First-principles data

Within DFT (PBEsol), off-center Cl on Si's site in Si₃W₅ (#140) (Si (4a) site) (remark: not checked against measurements) is found to have a ΔEf relative to the most stable Cl site (W-rich limit set by E_f = 0 for a native defect) of 0.48 eV, a ΔEf relative to the most stable Cl site (Si-rich limit set by E_f = 0 for a native defect) of 2.29 eV and a ΔEf relative to the most stable Cl site (midpoint chemical potentials) of 1.25 eV.
Within RPBE, off-center Cl on Al's site in AlSc (#221) (remark: not checked against measurements) is found to have a ΔEf relative to the most stable Cl site (Sc-rich limit set by E_f = 0 for a native defect) of 0.00 eV, a ΔEf relative to the most stable Cl site (Al-rich limit set by E_f = 0 for a native defect) of 0.15 eV and a ΔEf relative to the most stable Cl site (midpoint chemical potentials) of 0.00 eV.
Off-center Cl on Al's site in HfAl (Cmcm) was studied in RPBE (remark: not checked against measurements), where its ΔEf relative to the most stable Cl site (Hf-rich limit set by E_f = 0 for a native defect) equals 0.00 eV, its ΔEf relative to the most stable Cl site (Al-rich limit set by E_f = 0 for a native defect) equals 0.00 eV and its ΔEf relative to the most stable Cl site (midpoint chemical potentials) equals 0.00 eV.
Within DFT (r2SCAN), off-center Cl on Pd's site in PdSi (#62) (remark: not checked against measurements) is found to have a ΔEf relative to the most stable Cl site (Pd-rich limit set by E_f = 0 for a native defect) of 2.83 eV, a ΔEf relative to the most stable Cl site (Si-rich limit set by E_f = 0 for a native defect) of 0.00 eV and a ΔEf relative to the most stable Cl site (midpoint chemical potentials) of 1.32 eV.
Within DFT (PBEsol), interstitial Cl in CuAl2 (I4/mcm) (remark: not checked against measurements) is found to have a ΔEf relative to the most stable Cl site (Cu-rich limit set by E_f = 0 for a native defect) of 0.36 eV, a ΔEf relative to the most stable Cl site (Al-rich limit set by E_f = 0 for a native defect) of 0.00 eV and a ΔEf relative to the most stable Cl site (midpoint chemical potentials) of 0.14 eV.
The Cl interstitial (Clᵢ) in Pt₂Si (#139) was studied in DFT (r2SCAN) (remark: not checked against measurements; a host atom left its site as it relaxed; may depend on the cell's size), where its ΔEf relative to the most stable Cl site (Pt-rich limit set by E_f = 0 for a native defect) equals 1.94 eV, its ΔEf relative to the most stable Cl site (Si-rich limit set by E_f = 0 for a native defect) equals 2.46 eV and its ΔEf relative to the most stable Cl site (midpoint chemical potentials) equals 1.70 eV.
Within DFT (r2SCAN), chlorine at the ruthenium position in Ru2Si (No. 62) (Ru 4c site with nearest-neighbor Si at 2.44 Å) (remark: not checked against measurements) is found to have a ΔEf relative to the most stable Cl site (Ru-rich limit set by E_f = 0 for a native defect) of 1.10 eV, a ΔEf relative to the most stable Cl site (Si-rich limit set by E_f = 0 for a native defect) of 0.22 eV and a ΔEf relative to the most stable Cl site (midpoint chemical potentials) of 0.22 eV.
Off-center Cl on Ti's site in Al₂Ti (#65) (in the setting with a < b) was studied in DFT (PBEsol) (remark: not checked against measurements), where its ΔEf relative to the most stable Cl site (Al-rich limit set by E_f = 0 for a native defect) equals 0.00 eV, its ΔEf relative to the most stable Cl site (Ti-rich limit set by E_f = 0 for a native defect) equals 0.53 eV and its ΔEf relative to the most stable Cl site (midpoint chemical potentials) equals 0.00 eV.
Within RPBE, Cl incorporated on the Al sublattice in zirconium trialuminide (I4/mmm, #139) (Al 4d site, D0_23 structure) (remark: not checked against measurements) is found to have a ΔEf relative to the most stable Cl site (Al-rich limit set by E_f = 0 for a native defect) of 2.11 eV, a ΔEf relative to the most stable Cl site (Zr-rich limit set by E_f = 0 for a native defect) of 0.07 eV and a ΔEf relative to the most stable Cl site (midpoint chemical potentials) of 0.48 eV.
Within DFT (r2SCAN), the Cl interstitial (Clᵢ) in Al₃Ni₅ (#65) (in the setting with a < b) (remark: not checked against measurements; a host atom left its site as it relaxed; may not be converged with the cell's size) is found to have a ΔEf relative to the most stable Cl site (Ni-rich limit set by E_f = 0 for a native defect) of 2.29 eV, a ΔEf relative to the most stable Cl site (Al-rich limit set by E_f = 0 for a native defect) of 1.97 eV and a ΔEf relative to the most stable Cl site (midpoint chemical potentials) of 2.01 eV.
The Cl interstitial (Clᵢ) in AlCu (#12) (unit cell angle β = 125°) was studied in DFT (PBEsol) (remark: not checked against measurements; a host atom left its site as it relaxed), where its ΔEf relative to the most stable Cl site (Cu-rich limit set by E_f = 0 for a native defect) equals 0.67 eV, its ΔEf relative to the most stable Cl site (Al-rich limit set by E_f = 0 for a native defect) equals 0.96 eV and its ΔEf relative to the most stable Cl site (midpoint chemical potentials) equals 0.73 eV.
Within RPBE, Cl replacing Si (ClSi) in RuSi (#221) (remark: not checked against measurements) is found to have a ΔEf relative to the most stable Cl site (Ru-rich limit set by E_f = 0 for a native defect) of 0.00 eV, a ΔEf relative to the most stable Cl site (Si-rich limit set by E_f = 0 for a native defect) of 0.97 eV and a ΔEf relative to the most stable Cl site (midpoint chemical potentials) of 0.00 eV.